r2SCAN run on tetragonal Ti3In [I4/mmm, tetragonal] finished: bulk resistivity × MFP, basal plane = 11.55 10⁻¹⁶ Ω m², ρλ product along [001] = 34.95 10⁻¹⁶ Ω m², E − E(Pm-3m) = -15.94 meV atom⁻¹